Computed values

Calculations on a surface Rh atom (bonded to 9 Rh, and to Sn of the adsorbate; level with the adsorbate-free surface's top heavy atom; one of 2 alike) beside intact adsorbed Sn(NMe2)4 on bare Rh(111) (coverage 1.01 per nm²) with r2SCAN+rVV10 (remark: partly dissociated, with a bond stretched by over 18%; at best metastable, as a reacted form is lower) yield a shortest Rh-Rh bond distance of 2.65 angstrom, a longest Rh-Rh bond distance of 2.73 angstrom and a d(Rh–Sn_ads) of 2.71 angstrom.